Computed values

isolated neutral Y–I atom pair, lowest electronic state found, head-on collision, by centre-of-mass energy by scalar-relativistic CCSD(T) (remark: not checked against measurements) -> r_min(E = 1 eV) 2.099 Å, r_min(E = 3 eV) 2.021 Å, r_min(E = 10 eV) 1.844 Å, r_min(E = 30 eV) 1.599 Å, r_min(E = 300 eV) 0.967 Å, r_min(E = 1000 eV) 0.705 Å